Computed values

| crystal | symmetry | method | result |
|---|---|---|---|
| monoclinic PdInTe4 | #12 | r2SCAN+rVV10 | states at the Fermi level per eV per atom of its element (Pd 4d) 0.26; states at the Fermi level per eV per atom of its element (In 5s) 0.040; states at the Fermi level per eV per atom of its element (In 5p) 0.12; states at the Fermi level per eV per atom of its element (Te 5s) 0.025; states at the Fermi level per eV per atom of its element (Te 5p) 0.54 |
| tetragonal SrMgAu2Al | #119 | DFT-r2SCAN | states at the Fermi level per eV per atom of its element (Sr 4d) 0.72; states at the Fermi level per eV per atom of its element (Au 5d) 0.082; states at the Fermi level per eV per atom of its element (Al 3p) 0.76 |
| tetragonal CaGe2As2 | #105 | DFT-r2SCAN | states at the Fermi level per eV per atom of its element (Ca 3d) 0.018; states at the Fermi level per eV per atom of its element (Ge 4s) 0.011; states at the Fermi level per eV per atom of its element (Ge 4p) 0.010; states at the Fermi level per eV per atom of its element (As 4s) 0.001; states at the Fermi level per eV per atom of its element (As 4p) 0.010 |
| orthorhombic Ca4RhCu3 | #25 | DFT-r2SCAN | states at the Fermi level per eV per atom of its element (Ca 3d) 0.35; states at the Fermi level per eV per atom of its element (Rh 4d) 0.52; states at the Fermi level per eV per atom of its element (Cu 3d) 0.071 |
| cubic Ti2MnIr | #225 | DFT-r2SCAN | states at the Fermi level per eV per atom of its element (Ti 3d) 0.18; states at the Fermi level per eV per atom of its element (Mn 3d) 0.17; states at the Fermi level per eV per atom of its element (Ir 5d) 0.040 |
| cubic YMgPdIn | #216 | DFT-r2SCAN | states at the Fermi level per eV per atom of its element (Y 4d) 0.90; states at the Fermi level per eV per atom of its element (Pd 4d) 0.32; states at the Fermi level per eV per atom of its element (In 5s) 0.025; states at the Fermi level per eV per atom of its element (In 5p) 0.53 |
| rhombohedral Ag6RhF8 | #166 | DFT-r2SCAN | states at the Fermi level per eV per atom of its element (Ag 4d) 0.061; states at the Fermi level per eV per atom of its element (Rh 4d) 0.27; states at the Fermi level per eV per atom of its element (F 2p) 0.10 |
| hexagonal SrRh6SiAs3 | #187 | DFT-r2SCAN | states at the Fermi level per eV per atom of its element (Sr 4d) 0.18; states at the Fermi level per eV per atom of its element (Rh 4d) 0.54; states at the Fermi level per eV per atom of its element (Si 3p) 0.13; states at the Fermi level per eV per atom of its element (As 4s) 0.034; states at the Fermi level per eV per atom of its element (As 4p) 0.26 |